At the DFT-PBE level, Pb2TiSnO6 [Amm2] (+3.6% shear deformation between [010] and [001]) (remark: doubtful: the cells may differ in a second way, such as a distortion that only some of them made, so their differences needn't come from the stated change) shows a conduction-band effective mass of 0.38 m0.
According to MS2, SiGe [C2/c] (pressure: 1.5 GPa) (remark: doubtful) has a conduction-band effective mass of 0.26 m0.
At the vdW-DF-cx level, Au2BiGaO4 [P-3m1] (remark: doubtful: the gap is so narrow that the bands may be inverted) shows a conduction-band effective mass of 0.44 m0.
According to rev-vdW-DF2, thortveitite-type In2Ge2O7 [C2/m] has a conduction-band effective mass of 0.23 m0.
According to DFT-PBEsol, TlCaBr3 [Pm-3m] (on the lattice of CsCaBr3) has a conduction-band effective mass of 0.47 m0.
As measured, unstrained TiO2 (anatase, I41/amd) has an electron mass of 1 m_e (single crystal). According to rSCAN, titanium(IV) oxide (TiO2) [P3_121] (uniaxial ε_[0001] = +1%, ε⊥ = 0) (remark: doubtful) has a conduction-band effective mass of 1.22 m0.
At the DFT-PBEsol level, GeSi2O6 [C2] shows a conduction-band effective mass of 0.54 m0.
According to DFT (LDA), tetragonal LiH2N (+0.75% shear deformation between [001] and [110]) has a conduction-band effective mass of 0.54 m0.
At the optB88-vdW level, Mo4S7Se [P3m1] shows a conduction-band effective mass of 0.66 m0.
According to DFT-PBEsol, Hf3ZrO8 [P-1] (P-1 ordered phase, 46% dissimilar pairs) has a conduction-band effective mass of 1.36 m0.
At the DFT-PBEsol level, TiSiO4 [F-43m] (at 6 GPa) shows a conduction-band effective mass of 3.26 m0.
When Si3N4 (amorphous) is measured, the electron mass is 0.5 m_e (film, approximate value). At the DFT-PBE level, α-trisilicon tetranitride (+1.5% isotropic strain within the (0001) plane) shows a conduction-band effective mass of 0.74 m0.
According to GLLB-SC, Cd4HgZnS6 [Cm] has a conduction-band effective mass of 0.15 m0.
At the mBJ level, Rb2PbSnF6 [P4/mmm] (fixed Cs2PbSnF6 cell) shows a conduction-band effective mass of 0.57 m0.
According to PBE+D3(BJ), LiBiCl4 [C2/m] has a conduction-band effective mass of 0.78 m0.
Measurements on unstrained AlSb (F-43m) find an electron mass of 0.3 m_e (approximate). According to mBJ, zinc-blende aluminium antimonide (+1.5% isotropic strain within the (110) plane) has a conduction-band effective mass of 0.20 m0.
According to DFT (LDA), Sn3GeO8 [Pmmm] (-1% isotropic strain within the (001) plane) has a conduction-band effective mass of 0.18 m0.
At the DFT-PBEsol level, ScAlO3 [C2/m] shows a conduction-band effective mass of 1.31 m0.
At the DFT-PBE level, In2GaN3 [I4/mmm] (remark: doubtful: the gap is so narrow that the bands may be inverted) shows a conduction-band effective mass of 0.08 m0.
At the DFT-PBEsol level, NaPdPSe4 [I4/mcm] shows a conduction-band effective mass of 0.40 m0.
According to rSCAN, tritin tetranitride (Sn3N4) [I-43d] (pressure: 15 GPa) has a conduction-band effective mass of 0.13 m0.
At the DFT-r2SCAN level, Li2TiWO6 [P4/m] (fixed Li2SnWO6 cell) shows a conduction-band effective mass of 0.52 m0.
According to DFT-PBE, an ultrathin sheet of W2MoS3Se3 (biaxially strained in plane by +3%) has a conduction-band effective mass of 0.36 m0.
According to GLLB-SC, Cs2SrV4O12 [P4/mmm] has a conduction-band effective mass of 3.18 m0.